Al(CH3CH(CH2)CH3)I2 adsorbed on Al-terminated Al3Ti(110); rev-vdW-DF2 (remark: an adsorbate has partly split; some starts fell apart, so it may be short-lived); shortest bond from adsorbate Al to surface Ti: 2.75 Å; shortest bond from adsorbate Al to surface Al: 2.98 Å; shortest bond from adsorbate I to surface Al: 2.71 Å; Al-C bond length within the adsorbate: 2.00 Å; longest C-C bond length within the adsorbate: 1.54 Å; longest Al-I bond length within the adsorbate: 3.05 Å
gas-phase reaction Mg(OEt)2 + H2O → Mg(OH)(OEt) + EtOH; ωB97M-V//PBE0-D3(BJ) (remark: not checked against measurements; the saddle lies below the separated products; the reactants first form a complex; the barrier from the reactants' complex may be much higher); activation enthalpy at 298 K (one step, from separated reactants): -79.3 kJ/mol; Gibbs energy of activation at 298 K and 1 bar (one step, from separated reactants): -35 kJ/mol; Gibbs energy of activation at 500 K and 1 bar (one step, from separated reactants): -5 kJ/mol; Gibbs energy of activation at 700 K and 1 bar (one step, from separated reactants): 25 kJ/mol
MFM capacitor at 0 V (ferroelectric: tetragonal P4mm BaTiO3 (001), both electrodes: Pt (001)), 17 cation planes thick, ending in BaO, at -1% biaxial strain, fcc Pt strained to fit the film, abrupt single-domain model, planes counted from the interface that the polarization points away from; r²SCAN+rVV10 (remark: not checked against measurements); density of states at the Fermi level in cation plane 13: 1.3e-06 per eV per cation; density of states at the Fermi level in cation plane 14: 0.00035 per eV per cation; density of states at the Fermi level in cation plane 15: 0.00012 per eV per cation; density of states at the Fermi level in cation plane 16: 0.0061 per eV per cation; density of states at the Fermi level in cation plane 17: 0.019 per eV per cation
polar o-HfO2 with 12.5% of the cations replaced by Tm and 3.12% of the O sites left vacant as compensation, fully relaxed, one Hf28Tm4O62 special quasirandom structure (SQS), single-domain, x_1 along the long axis and x_3 along P, with P referenced to fluorite; PBEsol (remark: not checked against measurements); piezoelectric constant e33: -0.59 C/m²; piezoelectric constant e31: 0.09 C/m²; piezoelectric constant e32: -0.97 C/m²; piezoelectric constant e15: 0.27 C/m²; piezoelectric constant e24: 0.70 C/m²
cleavage of the Si–N bond of the silicon nitride cluster model Si(OH)3-NHSiH3 by HF in aqueous solution, 3 additional explicit H₂O, etchant at 1 mol L⁻¹, associative reaction path; r²SCAN-D4/SMD//B3LYP-D4 (remark: this method missed its lab check; the change with temperature is unreliable; ωB97M-V's Si-N barriers are far below those from measured etch rates); log10 of the Eyring rate per bond in s⁻¹ (80 °C, 1 mol/L of etchant): 5.4
clean CoSi2(111) surface with Si–Co–Si trilayer termination, surface Co atom (bonded to 7 Si, and to Al of the adsorbate; 0.5 Å below the adsorbate-free surface's top heavy atom) beside reacted AlH3(NMe3) (split into C3H11AlN (on Co and Si) and H (on Co)), surface concentration Γ = 0.91 nm⁻²; r²SCAN on r²SCAN+rVV10 geometries (remark: other products may be lower); Bader charge of Co (ground state): -1.56 e; Bader charge of Co (with the core hole, counting its charge): -1.19 e
the gas-phase dissociative ionization e⁻ + PCl3 → PCl2 + Cl⁺ + 2 e⁻; r²SCAN-D4//ωB97X-D3(BJ) (remark: not checked against measurements); thermochemical threshold energy at 0 K: 16.26 eV
(10-14) NiCl2 surface, reaction Ni(NMe3)* + NMe3(g) → Ni(NMe3)2* at a top Ni atom (originally bonded to 5 Cl), cell area 1.44 nm²; RPBE//r²SCAN+rVV10 (remark: not checked against measurements); reaction energy of the ligand's uptake: 1.24 eV